First-principles data

Ge2Bi2Se5, sheet, +0.5% biaxial strain in its plane by LDA => directionally averaged hole effective mass (harmonic mean) 0.717 m_0, total energy per atom referenced to zero strain 0.335 meV/atom, mean in-plane stress (σxx + σyy)/2 (negative in compression) 0.812 N/m
orthorhombic ZrPbO3 [Amm2] by PBEsol => directionally averaged hole effective mass (harmonic mean) 0.574 m_0
tetragonal In2CS [I-42d], +4.5% uniaxial strain along [110] by GLLB-SC => directionally averaged hole effective mass (harmonic mean) 0.216 m_0
tetragonal ZrHf3O8 [I-42m] by LDA (remark: doubtful) => directionally averaged hole effective mass (harmonic mean) 1.594 m_0
trigonal Sn4HfSe10 [P-3m1], +0.5% biaxial strain in the (0001) plane by r²SCAN+D3(BJ) => directionally averaged hole effective mass (harmonic mean) 0.812 m_0, total energy per atom referenced to zero strain 0.507 meV/atom, average in-plane stress (tensile positive) 0.660 GPa
triclinic C3H5NO2 [P-1] by rVV10 => directionally averaged hole effective mass (harmonic mean) 2.966 m_0
trigonal Ba3P2O2Se6 [P-3m1] by r2SCAN (remark: doubtful) => directionally averaged hole effective mass (harmonic mean) 0.656 m_0
monoclinic ZnHgCd2Se4 [Pm] by r2SCAN => directionally averaged hole effective mass (harmonic mean) 0.198 m_0